Crystal & Case & Method & Remark & log10 of the unimolecular rate constant in s⁻¹ at 25 °C, adsorbed state to transition state & log10 of the unimolecular rate constant in s⁻¹ at 250 °C, adsorbed state to transition state \\
\hline
amorphous SiO2 with 4.1 F/nm² & etch step (*O)SiF3 + Cl(g) → *O• + SiClF3(g) (Cl• breaking the last Si-O back bond, from the Si side; once the site has reacted with 2 HF), starting geometry around one Si atom: Si-F bonds of 1.56, 1.57 and 1.57 Å, Si-O bond of 1.60 Å, in a cell of 1.45 nm² & transition-state theory on HSE06-D3(BJ)//r2SCAN+rVV10 with a CCSD(T) cluster correction & this method missed its lab check on barriers; one patch of a glass that a learned potential made; one site of one small amorphous model; semilocal DFT tends to lower or remove radicals' barriers; the products lie above the transition state; the surface is metastable, as it has a lower form & -19.7 & -6.0 \\